Formula  Space group  System  Theory  Remark  Result  measured
FeO₈TaTi₂  #65  -  PBEsol+U, on the structure from r²SCAN+U, of the electrons alone, at long wavelengths  -  refraction index 2.712; double refraction 0.206  -
As₂LaO₂Ru₂Th  #99  (114)-oriented surface  DFT (r2SCAN)  -  γ_surf 1.35 J/m2  -
Fe3Zn  Fm-3m  (110) surface  DFT (r2SCAN)  -  γ_surf 2.03 J/m2  -
Al₄GeO₈  #134  -  hybrid DFT (HSE06)  -  calculated minimum vertical gap between the valence and conduction bands 5.79 eV; calculated band gap with SOC 5.78 eV  -
W3TeO12  R-3  -  r²SCAN+U  without LO-TO splitting  highest optical phonon frequency at Γ 1044 cm⁻¹  -
AlAsBeTe  #160  -  DFT (r2SCAN)  -  crystallographic density Dx 4.34 g/cm^3  -
Sc3GaB  Pm-3m  (100) surface  DFT (PBEsol)  -  γ_surf 1.18 J/m2  -
LiCd2  P6222  (11-21) surface  DFT (r2SCAN)  perhaps lowered by a distortion  γ_surf 0.58 J/m2  -
Mo₈NO₁₅  #2  -  DFT (r2SCAN)  -  incompressibility 275 GPa  -
goethite (ferric oxyhydroxide)  #62  -  Boltzmann equation in r²SCAN+rVV10  without scattering by spins  r2SCAN Boltzmann-transport lattice thermal conductivity anisotropy (highest/lowest direction) at 300 K 1.94; vdW-corrected r2SCAN phonon thermal conductivity κph in the direction of poorest heat conduction at 300 K 9.55 W/m·K; lattice thermal conductivity (κxx + κyy + κzz)/3 at 300 K (r2SCAN, BTE) 12.90 W/m·K  thermal conductivity 2.91 W/(m K) (goethite, polycrystal, 298 K)
YScH2O2  P-4m2  -  DFT (r2SCAN)  -  ΔHf -2.42 eV/atom  -
Ga₃In₄N₇  #144  -  DFT (r2SCAN)  -  crystallographic density Dx 6.66 g/cm^3; energy relative to the most stable decomposition products 45 meV/atom; cohesive energy per atom 3.98 eV/atom  -